We ran PBEsol on Mn at the bcc Mo Σ11 (113)[1-10] symmetric tilt boundary (one impurity atom per 0.99 nm²) (remark: the same calculation in r2SCAN missed its lab check) and found that its minimum segregation energy over all sites, relative to a substitutional site in bulk Mo (negative if bound) is -1.17 eV.
We ran r2SCAN on the polar Pca2₁ phase of Hf0.5Zr0.5O2 with 12.5 cat.% La and compensating vacancies on 3.12% of O sites ((001) film, in-plane biaxial strain 0%, a single quasi-random Hf14Zr14La4O62 configuration) (remark: not checked against measurements) and found that its ⟨ε^S⟩, static relative permittivity is 27.4, its out-of-plane static dielectric constant at fixed strain is 31.5, its average high-frequency dielectric constant ε∞ is 4.77, its εa at fixed strain (static, long axis) is 24.2, its b-axis static k value at fixed strain is 26.6 and its static k value along the polar c axis at fixed strain is 31.5.
When the isolated neutral Rh–Te diatomic system (lowest state found, head-on (180° c.m. scattering), c.m. energies) is calculated with scalar-relativistic r²SCAN (remark: not checked against measurements), the internuclear separation at closest approach for E = 1 eV is 1.898 Å, the internuclear separation at closest approach for E = 3 eV is 1.828 Å, the internuclear separation at closest approach for E = 10 eV is 1.675 Å, the internuclear separation at closest approach for E = 30 eV is 1.477 Å, the internuclear separation at closest approach for E = 100 eV is 1.220 Å and the internuclear separation at closest approach for E = 300 eV is 0.970 Å.
We ran optB88-vdW//rev-vdW-DF2 on the elementary step Al(Me-AMD)I* → AlI* + Me-AMD* over the Al–Sc-terminated (111) surface of Al3Sc (Me-amd: N,N'-dimethylacetamidinate) (remark: this method puts whole depositions too far uphill) and found that its reaction energy relative to isolated adsorbed species, without coadsorbate interactions is 0.20 eV.
When a Si vacancy with added 3 H near the interface of SiO2 on Si(001) (model 3) (3.4 Å on the silicon side of interface no. 1) is calculated with HISS (remark: one site in one model; includes a wider rearrangement of the stack; not checked against measurements), the total binding energy with respect to 3 isolated H atoms (positive = stable), with the charge state held at -1 is 9.16 eV and the binding energy (positive if bound) relative to 3 free H atoms (Fermi level at the CBM of Si) is 9.16 eV.
When the gas-phase dissociative electron attachment e⁻ + PCl2(SMe) → PCl(SMe) + Cl⁻ is calculated with CCSD(T)//ωB97X-D3(BJ) (remark: not checked against measurements), the thermochemical onset at 0 K is -0.26 eV.
We ran transition-state theory on rev-vdW-DF2//r²SCAN+rVV10 on the etch step (*O)SiF3 + FNO(g) → *ONO + SiF4(g) (FNO breaking the last Si-O back bond; once the site has reacted with 2 HF) on amorphous SiO2 surface with a coverage of 4.1 OH/nm² (initial d(Si-F) = 1.56, 1.57, 1.57 Å and d(Si-O) = 1.60 Å at the reacting Si, 1.60 Å bond broken, cell area 1.45 nm²) (remark: r2SCAN+rVV10 missed its lab check on barriers; a lower path may exist; one patch of a glass that a learned potential made; one site of one small amorphous model; the products lie above the transition state; the surface is metastable, as it has a lower form) and found that its log₁₀[r(1 Torr, 25 °C)/s⁻¹] for reaction from the gas phase (r per free site) is 0.4, its log₁₀[r(1 Torr, 250 °C)/s⁻¹] for reaction from the gas phase (r per free site) is 0.9, its log₁₀[r(1 Torr, 600 °C)/s⁻¹] for reaction from the gas phase (r per free site) is 1.3, its base-10 logarithm of the first-order rate constant in s⁻¹ for reaction of the adsorbed reactant at 25 °C is 5.1, its base-10 logarithm of the first-order rate constant in s⁻¹ for reaction of the adsorbed reactant at 250 °C is 7.8 and its base-10 logarithm of the first-order rate constant in s⁻¹ for reaction of the adsorbed reactant at 600 °C is 9.2.
We ran LAK on r²SCAN geometries on an O atom (bonded to 2 In and 1 Zn; 1.83 Å from the defect) at an O vacancy holding one H (charge +1; as H on metal; the missing O was bonded to 3 In and 1 Zn; nearest metals In at 1.8 Å, In at 2.5 Å, In at 2.8 Å, In at 2.9 Å and Zn at 3.0 Å) in low-density non-crystalline InGaZnO4 (mass density 5.53 g/cm³) (remark: such values missed their lab check; a learned potential made the glass) and found that its ¹⁷O quadrupole coupling C_Q (eQV_zz/h) is 4.43 MHz.